r2SCAN gives the (201̄) Y₆C₂PSe₃ surface (C2/m) (half a layer of Se termination above 2 Y) a surface energy of 1.28 J/m^2. r2SCAN predicts that the (0001) PtMg₂Si surface (P6₃/mmc) (Mg termination above PtSi) has a surface energy of 0.90 J/m^2. r2SCAN predicts that the (130) surface of SrErCuS3 (Cmcm) (ending in Cu over SrS) has a surface energy of 0.58 J/m^2. r2SCAN gives the (0001) D88 pentatitanium trisilicide surface (half a layer of Ti termination above Ti₃Si₃) a surface energy of 2.20 J/m^2. r2SCAN gives the (001) Sc₆Se₂S₃ surface (C2/m) (half a layer of Se termination above 3 Sc) a surface energy of 1.10 J/m^2. r2SCAN gives the (001) In₂Ir surface (Fddd) (half a layer of In termination above In) a surface energy of 0.94 J/m^2. r2SCAN gives a (110) slab of KGdW₂O₈ (potassium gadolinium tungstate) (C2/c) (3 O termination above W₂O₂) a surface energy of 0.53 J/m^2. r2SCAN predicts that the (001) surface of RuMo2S4 (P-1) (ending in S over S and Ru) has a surface energy of 0.29 J/m^2. r2SCAN predicts that the (010) Al₃Au₂PtZrHf₂ surface (Amm2) (Hf termination above Au) has a surface energy of 2.11 J/m^2. r2SCAN gives the (001) Mn₆N surface (C2/m) (half a layer of N termination above 3 Mn) a surface energy of 1.74 J/m^2. r2SCAN gives the (010) Sc₆As₂S surface (C2/m) (Sc₆As₂S termination above Sc₆As₂S) a surface energy of 1.40 J/m^2. r2SCAN gives the (010) Ga₃Sr₃N₅ surface (P1̄) (N termination above Sr) a surface energy of 1.16 J/m^2.